ZnNb2Se4 (C2/m, no. 12) by r²SCAN -> reflectance dip wavelength 690 nm, reflectance at the dip 31 %
SrPt2Cd4 (P42/mnm, no. 136) by r²SCAN -> mean atoms-in-molecules (AIM) basin volume for Sr 19.5 Å³, mean atoms-in-molecules (AIM) basin volume for Pt 27.6 Å³, mean atoms-in-molecules (AIM) basin volume for Cd 19.7 Å³
AuZn2Sn4 (R-3m, no. 166) by r²SCAN -> spectral width of the indefinite-permittivity range 0.00 eV, average interband contribution to Im(ε) in the 800–2500 nm range 98
MgIn4Sn5 (P4/mmm, no. 123) by r²SCAN -> shear modulus G 5.1 GPa, E-modulus 14.7 GPa, Poisson's ratio (μ) 0.45, mass density 6.81 g/cm³, bulk modulus B 45.6 GPa, universal elastic anisotropy index 31
Co3PtTe8 (C2/m, no. 12) by r2SCAN+rVV10 -> net magnetization 0.00 μB per atom
Y2Co5Ni5 (Pmmm, no. 47) by r²SCAN -> E_form -0.17 eV per atom
Sr2DyBiO6 (R-3, no. 148) by r2SCAN shifted to the HSE06 gap -> refractive index in the long-wavelength limit 1.98, high-frequency dielectric constant ε_∞ 3.91, real refractive index (589 nm) 2.03, Δn(λ → ∞) 0.027, refractive-index anisotropy at 589 nm 0.027, Abbe number 25
NaLiGa2Se4 (I-4) by r2SCAN+rVV10 -> electron mass m* in the basal (ab) plane 0.27 m_0, m_e* along c 0.29 m_0
LiSrEuTeO6 (Pc, no. 7) by r²SCAN -> energy above hull (E_hull) 23 meV/atom, cohesive energy per atom 4.85 eV per atom, mass density 6.32 g/cm³, ΔE_f with SOC -2.366 eV per atom
Ca2Zn2In (C2/m) by r²SCAN -> In-site V_zz 9.37 ×10²¹ V/m², η of the EFG at In 0.60, modulus of the indium nuclear quadrupole coupling e²Qq/h 175 MHz, highest In NQR frequency 28.3 MHz
ordered CaIn1.5Ga0.5 (P3m1, no. 156) by r²SCAN -> K_0 47 GPa
Mg2AgAu2 (P4/mbm) by r²SCAN -> unscreened Drude ħω_p 6.97 eV, smallest principal value of unscreened ħω_p 6.81 eV, energy of the lowest plasmon mode 7.71 eV, −Re(ε)/Im(ε) at a wavelength of 633 nm 2.1, total solar absorptance of an opaque surface 16 %, visible light transmittance of a 10 nm film 31 %
ZrPt6Cd (P4/mmm, no. 123) by r²SCAN -> DOS at the Fermi level (SOC included) 0.73 per eV per atom
CrSbO2F6 (P-1) by r2SCAN+U+rVV10 -> 44 component of the elastic stiffness tensor in Voigt notation 18.4 GPa, 55 component of the elastic stiffness tensor in Voigt notation 14.1 GPa, 66 component of the elastic stiffness tensor in Voigt notation 19.5 GPa, 14 component of the elastic stiffness tensor in Voigt notation 5.4 GPa, 15 component of the elastic stiffness tensor in Voigt notation -0.8 GPa, 16 component of the elastic stiffness tensor in Voigt notation -2.6 GPa
CuP2Se (Pbca, no. 61) by r2SCAN+rVV10 -> 11 component of the elastic stiffness tensor in Voigt notation 161 GPa, 12 component of the elastic stiffness tensor in Voigt notation 25.6 GPa, 13 component of the elastic stiffness tensor in Voigt notation 24.5 GPa, 22 component of the elastic stiffness tensor in Voigt notation 126 GPa, 23 component of the elastic stiffness tensor in Voigt notation 23.0 GPa, 33 component of the elastic stiffness tensor in Voigt notation 52.9 GPa
LaPd2BiAs (P4/nmm, no. 129) by r²SCAN -> average volume per atom 22.3 Å^3/atom